First-principles data

the reaction CH3NH2* → CH3* + NH2* on Al/Co-terminated CoAl(110)
functional: rev-vdW-DF2
remark: not checked against measurements
reaction energy with each species adsorbed separately: -0.40 eV

dissociation of adsorbed CH3CCH2 into adsorbed CH2CCH2 and H on the Al/Ir-terminated IrAl(110) surface
functional: optB88-vdW//rev-vdW-DF2
remark: not checked against measurements
reaction energy with each species adsorbed separately: -0.07 eV

the reaction CH3OH* → CH3* + OH* on Ir(211)
functional: r2SCAN+rVV10//rev-vdW-DF2
remark: not checked against measurements
reaction energy with each species adsorbed separately: -1.38 eV

RuCl2(CO)3_ads → RuCl(CO)3_ads + Cl_ads on aluminum-terminated RuAl(100)
functional: rev-vdW-DF2
remark: this method puts whole depositions too far uphill
reaction energy with each species adsorbed separately: -0.76 eV

CH3NC(CH2)N_ads → CH2NC(CH2)N_ads + H_ads on silicon-terminated NiSi2(111)
functional: r2SCAN+rVV10//rev-vdW-DF2
remark: not checked against measurements
reaction energy with each species adsorbed separately: 0.44 eV

elementary step SiHCl3* → SiCl3* + H* over the silicon-terminated (021) facet of C49-phase TiSi2 (axis convention a < c < b)
functional: r2SCAN+rVV10//rev-vdW-DF2
remark: not checked against measurements
reaction energy with each species adsorbed separately: -1.02 eV

a-SiCN:H (39 at.% H, Si36N22C28H54), reaction Si-C + HCl → Si-Cl + H-C of one molecule with one Si-C bond, at one 1.89 Å bond picked for a low transition state and for a low product, with the attacked Si bonded to 1 H, 1 N and 2 C, and the leaving C to 1 H and 3 Si at angles of 90°, 110° and 146° to the bond
functional: rev-vdW-DF2 on r2SCAN+rVV10 geometries
remark: the same calculation in r2SCAN+rVV10 missed its lab check on reaction energies; the glass is a bond-switching model
energy change on reaction, starting from the free gas and the gas-free glass (negative when favoured): -1.99 eV

clean Si(001)-(2×1) surface, εxx = εyy = −3.0%, reaction Si2H6(g) → SiH3* + SiH3* (dissociative adsorption; the two halves go to facing atoms of two dimer rows) at whichever two nearby dimer atoms give the lowest path (bare Si and bare Si), surface cell area 2.22 nm²
functional: HSE06-D3(BJ)//r2SCAN+rVV10
remark: not checked against measurements; a state with two lone dangling bonds may have a lower, spin-polarized form
reaction energy with the separated reactants as the zero of energy, to the product: -2.20 eV

c-[C(CHCH)CHCHCHCH]* + O* → c-[C(CCH)CHCHCHCH]* + OH* on Mo(110)
functional: r2SCAN+rVV10//rev-vdW-DF2
remark: not checked against measurements
reaction energy with each species adsorbed separately: 0.71 eV

OH-terminated amorphous HfO2 (6.7 OH nm⁻²), reaction C6H11O* + H2 → C6H12O + H* at a full inhibitor layer of 3-hexyne (bound by hexyne + H* → C6H11*; 2.5 per nm²), 1.19 nm² surface unit cell
functional: HSE06-D3(BJ)//r2SCAN+rVV10
remark: r2SCAN+rVV10 missed its lab check on layers' densities and losses; one patch of a glass that a learned potential made; the reference surface relaxed to a lower form
ΔE_rxn (separated reactants → adsorbed products): 1.01 eV
reaction energy to the fully separated products, referenced to the separated reactants: 2.26 eV
energy cost of desorbing the volatile by-product: 1.25 eV

surface reaction TiBr4_ads + H_ads → TiBr3_ads + HBr_ads on Al-terminated Al3Ti(110)
functional: RPBE//rev-vdW-DF2
remark: this method puts whole depositions too far uphill; the program warned about an electronic state
reaction energy with each species adsorbed separately: 1.22 eV

CHNH* dissociation to HCN* and H* on the Mo/N termination of β-Mo2N(001)
functional: RPBE//rev-vdW-DF2
remark: not checked against measurements
reaction energy with each species adsorbed separately: 0.10 eV